DFT results

compound, system, functional, work function φ [eV]
orthorhombic RuB2(100) slab, 18.5 Å slab, DFT-PBEsol, 5.1